- Sr2GaAsSe5 [Cmc21]: r2SCAN+rVV10 cell volume per atom 25.6 Å^3/atom
- C19H16BrP [P21, no. 4]: r2SCAN+rVV10 shifted to the HSE06 gap refractive index at 589 nm for light polarized at 42° to a 1.86, index of refraction at 589 nm for light polarized 31° from the c-axis 2.06, RI at 589 nm (along b) 2.08
- Sc2YCs3Te6 [C2/m, no. 12]: DFT-HSE06 calculated E_g (direct) 2.32 eV, calculated E_g (with SOC) 1.36 eV, calculated smallest direct gap including spin–orbit coupling (SOC) 2.00 eV
- TiAgNaCl6 [P312, no. 149]: r2SCAN+rVV10 cell volume per atom 24.1 Å^3/atom
- Zn2NbMg [P4/mmm, no. 123]: DFT-r2SCAN formation energy from the elements -0.10 eV per atom
- Pd3CeCs2F12 [R-3m, no. 166]: DFT-r2SCAN formation energy from the elements -2.46 eV per atom
- SnPd7Se2 [I4/mmm, no. 139]: DFT-HSE06 calculated E_gap 0.00 eV
- Zn2PdMg4 [R-3m, no. 166]: DFT-r2SCAN colour parameter L* 85, colour parameter a* 0.00, CIELAB b* (+ yellow, − blue) -2, CIELAB chroma 2
- skutterudite Ru4PrP12: DFT-r2SCAN reflectivity at 450 nm 43 %, reflectivity at 550 nm 43 %, reflectivity at 633 nm 45 %, reflectivity at 650 nm 45 %
- In5Ni2La [Immm, no. 71]: DFT-r2SCAN bare plasma frequency ω_pl 4.49 eV, Fermi velocity v_F (rms) 6.95 ×10⁵ m/s, ρ_0λ product 17.8 ×10⁻¹⁶ Ω m², smallest principal plasma frequency 3.88 eV, largest principal plasma frequency 4.78 eV, figure of merit ρλ along the optimal transport axis 15.8 ×10⁻¹⁶ Ω m²
- Zn8SrBa3 [P3m1, no. 156]: DFT-r2SCAN bulk modulus 34 GPa
- Mo5B6 [Cmmm, no. 65]: DFT-r2SCAN cell volume per atom 9.8 Å^3/atom
- La3Pd3Ge8 [C2/m]: DFT-r2SCAN reflectivity at 450 nm 52 %, reflectivity at 550 nm 55 %, reflectivity at 633 nm 57 %, reflectivity at 650 nm 57 %
- Al8LaCa3 [P3m1, no. 156]: DFT-r2SCAN 5d orbital population per La atom (occupied states) 2.6, mean energy of the filled lanthanum 5d states measured from the Fermi level -2.02 eV, 4f orbital population per La atom (occupied states) 0.2, mean energy of the filled lanthanum 4f states measured from the Fermi level -1.29 eV, 3p orbital population per Al atom (occupied states) 2.4, mean energy of the filled aluminum 3p states measured from the Fermi level -2.84 eV
- CdAcPO [P4/nmm, no. 129]: r2SCAN+SOC E_g (r2SCAN+SOC) 1.57 eV
- InAg5 [Amm2, no. 38]: DFT-r2SCAN free-carrier plasma energy without interband screening 7.13 eV, minimum principal-axis bare plasma energy ħω_p,min 6.78 eV, lowest plasmon energy 7.58 eV, Q_LSP (−ε′/ε″) at 633 nm 2.0, fraction of incident sunlight absorbed by an opaque specimen 16 %, visible transmittance T_vis at a film thickness of 10 nm 33 %
- Pt2Sr3Ba [C2/m, no. 12]: r2SCAN+rVV10 (remark: metallic, and in good metals electrons carry most of the heat) bulk-to-shear modulus ratio 2.23, longitudinal elastic wave velocity (v_l) 2.38 km/s, shear sound velocity 1.26 km/s, average speed of sound 1.41 km/s, Debye temperature 123 K, theoretical minimum κ_L 0.24 W/mK
- Pd6Ge2Si [P-62m, no. 189]: DFT-r2SCAN real permittivity ε′ at 633 nm 6.8, optical dielectric constant (imaginary part, 633 nm) 21
- Zn2CoMg [I4/mmm, no. 139]: DFT-r2SCAN bare plasma frequency ω_pl 4.92 eV, Fermi velocity v_F (rms) 7.12 ×10⁵ m/s, ρ_0λ product 19.2 ×10⁻¹⁶ Ω m², smallest principal plasma frequency 3.74 eV, largest principal plasma frequency 5.41 eV, figure of merit ρλ along the optimal transport axis 17.1 ×10⁻¹⁶ Ω m²
- Na4FeI6F [F-43m]: DFT-HSE06 max abs(m) in Fe atomic spheres 4.01 Bohr magnetons
- Ca3B2O6 [P-1, no. 2]: DFT-r2SCAN 24 component of the elastic stiffness tensor in Voigt notation -18.9 GPa, 25 component of the elastic stiffness tensor in Voigt notation 6.2 GPa, 26 component of the elastic stiffness tensor in Voigt notation -25.6 GPa, 34 component of the elastic stiffness tensor in Voigt notation 3.7 GPa, 35 component of the elastic stiffness tensor in Voigt notation -3.8 GPa, 36 component of the elastic stiffness tensor in Voigt notation 1.1 GPa
- GaY3C [Imma, no. 74]: DFT-r2SCAN formation energy from the elements -0.61 eV per atom
- PtTeBr2 [P-1, no. 2]: r2SCAN+rVV10 bulk modulus 26 GPa
- Li2MnV(PO4)2 [P21/m]: r2SCAN+U shifted to the HSE06 gap refractive index n (λ → ∞) 1.69, electronic contribution to the dielectric constant 2.87, index of refraction n for 589 nm light 1.71, Δn (long-wavelength limit) 0.019, Δn at 589 nm 0.019, Abbe coefficient 59
- Ag2CeBa2Se5 [C2/m, no. 12]: r2SCAN+rVV10 4d orbital population per Ag atom (occupied states) 9.8, centre of gravity of the occupied Ag 4d states with respect to the top of the valence band -3.68 eV, 5p orbital population per Ba atom (occupied states) 6.0, centre of gravity of the occupied Ba 5p states with respect to the top of the valence band -12.72 eV, 5d orbital population per Ce atom (occupied states) 2.2, 4f orbital population per Ce atom (occupied states) 1.1
- Zn2RhLa [Pmmn, no. 59]: DFT-r2SCAN 5d orbital population per La atom (occupied states) 2.5, mean energy of the filled lanthanum 5d states measured from the Fermi level -2.21 eV, 4f orbital population per La atom (occupied states) 0.2, mean energy of the filled lanthanum 4f states measured from the Fermi level -1.73 eV, 4d orbital population per Rh atom (occupied states) 8.6, mean energy of the filled rhodium 4d states measured from the Fermi level -2.49 eV
- Rh4NbTi3 [Pmma, no. 51]: DFT-r2SCAN cell volume per atom 15.1 Å^3/atom
- La6CoIr [R-3]: DFT-r2SCAN cell volume per atom 34.2 Å^3/atom
- Bi2Sr6PN [P21/c, no. 14]: r2SCAN+rVV10 shifted to the HSE06 gap calculated E_onset − E_g 0.10 eV, lowest photon energy with direct absorption coefficient α_dir ≥ 10 μm⁻¹ 2.09 eV, direct contribution to the absorption coefficient at 589 nm 10 per μm, ideal solar conversion efficiency of a 0.5 micron thick PV cell without phonon-assisted absorption 29.5 %
- Pt3Cu3Zn2 [Pmmm]: DFT-r2SCAN cell volume per atom 13.4 Å^3/atom
- Cs2KTl3F6 [C2/m]: DFT-HSE06 calculated E_gap 4.59 eV
- ZnPt2Ca [R-3m, no. 166]: DFT-r2SCAN avg. Bader charge (Ca) 1.42 e, avg. Bader charge (Pt) -0.92 e, avg. Bader charge (Zn) 0.42 e